Cl on O's site in amorphous Ga-Zn oxide (Ga:Zn = 2:1), Fermi level at the conduction band minimum, against ½Cl2 and ½O2; HSE06 (remark: a learned potential made the glass; not checked against measurements; some of its traps are shallow in r2SCAN, and may ionise in a larger cell); std. dev. of formation energy over sites, q = -1: 0.47 eV
fluorine substituting for oxygen in amorphous indium gallium zinc oxide (In:Ga:Zn = 1:3:6), Fermi level at the conduction band minimum, against ½F2 and ½O2; HSE06 (remark: a learned potential made the glass; not checked against measurements); std. dev. of formation energy over sites, q = +1: 0.29 eV
interstitial O in amorphous In-Ga oxide (In:Ga = 1:2), Fermi level at the conduction band minimum, against ½O2; DD-PBE0 (remark: a learned potential made the glass; not checked against measurements, and a related check on crystals missed); std. dev. of formation energy over sites, q = -2: 0.30 eV
F_i defect in amorphous Ga-Zn oxide, cation ratio Ga:Zn = 5:1, Fermi level at the conduction band minimum, against ½F2; DD-PBE0 (remark: a learned potential made the glass; not checked against measurements); std. dev. of formation energy over sites, q = -1: 0.17 eV
H_i defect in amorphous In-Mg oxide, cation ratio In:Mg = 5:1, Fermi level at the conduction band minimum, against ½H2; r2SCAN (remark: a learned potential made the glass; not checked against measurements); std. dev. of formation energy over sites, q = +1: 0.20 eV; width (standard deviation) of the distribution of formation energies over sites for charge -1 (hydride centers only at -1): 0.33 eV
an O vacancy in amorphous In-W oxide (In:W = 14:1), Fermi level at the conduction band minimum, against ½O2; r2SCAN (remark: a learned potential made the glass; not checked against measurements; single trapped electrons weren't searched, and may be lower in hybrids; some of its traps are shallow in r2SCAN, and may ionise in a larger cell; at some sites another trap is over 1 eV lower); std. dev. of formation energy over sites, q = 0: 0.85 eV
H at an interstitial site of a-InGaSnZnO (In:Ga:Sn:Zn = 2:1:1:2), Fermi level at the conduction band minimum, against ½H2; HSE06 (remark: a learned potential made the glass; not checked against measurements; some of its traps are shallow in r2SCAN, and may ionise in a larger cell); std. dev. of formation energy over sites, q = -1: 0.49 eV
V_O in amorphous In-Ga-Zn-O (In:Ga:Zn = 2:1:2 at. ratio), Fermi level at the conduction band minimum, against ½O2; HSE06 (remark: a learned potential made the glass; not checked against measurements); std. dev. of formation energy over sites, q = +2: 0.58 eV
O-site vacancy in 5:1 In:Y amorphous oxide (cation atomic ratio), Fermi level at the conduction band minimum, against ½O2; HSE06 (relaxed in HSE06) (remark: a learned potential made the glass; not checked against measurements); std. dev. of formation energy over sites, q = +2: 0.52 eV
V_O in amorphous In-Hf-Zn-O (In:Hf:Zn = 3:1:2 at. ratio), Fermi level at the conduction band minimum, against ½O2; DD-PBE0 (remark: a learned potential made the glass; not checked against measurements); std. dev. of formation energy over sites, q = +2: 0.62 eV
one H atom captured in an O vacancy in a-InSnZnO_x (In:Sn:Zn = 4:1:1), Fermi level at the conduction band minimum, against ½O2 and ½H2; HSE06 (remark: a learned potential made the glass; not checked against measurements); std. dev. of formation energy over sites, q = +1: 0.42 eV
F occupying the oxygen site in a-Ga2O3, Fermi level at the conduction band minimum, against ½F2 and ½O2; DD-PBE0 (remark: a learned potential made the glass; not checked against measurements); std. dev. of formation energy over sites, q = +1: 0.34 eV